Simulation summary

Q: What does CCSD(T)//PBE0-D3(BJ) give for the gas-phase reaction WMe6 + H2O → WMe5(OH) + CH4 (remark: not checked against measurements; the barrier from the reactants' complex may be much higher)?
A: The activation enthalpy at 298 K (one step, from separated reactants) is 41.1 kJ/mol.

Q: What does ωB97M-V//ωB97X-D3(BJ) give for the bimolecular gas-phase addition step CH$_{4}$ + MoO$_{2}$Br$_{2}$ → Mo(CH$_{3}$O)(OH)Br$_{2}$ (remark: not checked against measurements)?
A: The activation enthalpy at 298 K (from separated reactants, singlet path) is 339.9 kJ/mol.

Q: What does PW6B95-D3(BJ)//ωB97X-D3(BJ) give for the gas-phase oxidative addition CoCp(CO) + SiH2Cl2 → Co(SiH2Cl)CpCl(CO) (remark: the same calculation in ωB97M-V missed its lab check on activation energies)?
A: The activation enthalpy at 298 K (from separated reactants, triplet path) is 36.7 kJ/mol.

Q: What does ωB97M(2)//PBE0-D3(BJ) give for the gas-phase reaction PH2(tBu) + NH3 → PH2(NH2) + isobutane (remark: not checked against measurements; the barrier from the reactants' complex may be much higher)?
A: The activation enthalpy at 298 K (one step, from separated reactants) is 290.6 kJ/mol.

Task: estimate the ωB97M(2)//PBE0-D3(BJ) result for the gas-phase reaction V(OMe)4 → VH(OMe)3 + HCHO (remark: not checked against measurements; the saddle lies below the separated products).
Answer: activation enthalpy at 298 K (one step) 217.8 kJ/mol

Q: What does r2SCAN-D4//PBE0-D3(BJ) give for the gas-phase reaction SiH3OCH3 → SiHOCH3 + H2 (remark: the same calculation in ωB97M-V missed its lab check on main-group barriers)?
A: The activation enthalpy at 298 K (one step) is 246.7 kJ/mol.

Task: estimate the r2SCAN-D4//PBE0-D3(BJ) result for the gas-phase reaction Mo(NEtMe)4 → MoH(NEtMe)3 + MeN=CHMe (remark: not checked against measurements; the saddle lies below the separated products; the products need a change of spin).
Answer: activation enthalpy at 298 K (one step) 79.2 kJ/mol

Task: estimate the r2SCAN-D4//ωB97X-D3(BJ) result for the exchange reaction NbF$_{5}$(g) + BCl$_{3}$(g) → NbClF$_{4}$(g) + BCl$_{2}$F(g) (remark: not checked against measurements).
Answer: activation enthalpy at 298 K (from separated reactants, singlet path) -3.7 kJ/mol

Q: What does ωB97M-V//PBE0-D3(BJ) give for the gas-phase reaction RuCp(dmpd) + NH3 → Ru(dmpd)(NH2) + CpH (dmpd: 2,4-dimethylpentadienyl) (remark: not checked against measurements; the saddle lies below the separated products; the barrier from the reactants' complex may be much higher)?
A: The activation enthalpy at 298 K (one step, from separated reactants) is 201.8 kJ/mol, the Gibbs energy of activation at 298 K and 1 bar (one step, from separated reactants) is 251 kJ/mol, the Gibbs energy of activation at 500 K and 1 bar (one step, from separated reactants) is 284 kJ/mol and the Gibbs energy of activation at 700 K and 1 bar (one step, from separated reactants) is 317 kJ/mol.

Task: estimate the PBE0-D3(BJ)//ωB97X-D3(BJ) result for the gas-phase reaction Hf(CH3O)(MeCp)2(CH3) + cyclo[OSiH2OSiH2] → Hf(OSiH2OSiH2CH3)(CH3O)(MeCp)2 (second reactant: a molecular model of a siloxane ring of two Si; surface modeled: silica) (remark: not checked against measurements).
Answer: activation enthalpy at 298 K (from separated reactants, singlet path) 26.1 kJ/mol

Q: What does r2SCAN-D4//ωB97X-D3(BJ) give for the gas-phase silylation TaF5 + Si2H6 → Ta(SiH3)F4 + SiH3F (remark: not checked against measurements)?
A: The activation enthalpy at 298 K (from separated reactants, singlet path) is 95.4 kJ/mol.

Q: What does CCSD(T)//PBE0-D3(BJ) give for the gas-phase reaction ZnH(NHtBu) → Zn + tBuNH2 (remark: not checked against measurements)?
A: The activation enthalpy at 298 K (one step) is 250.3 kJ/mol.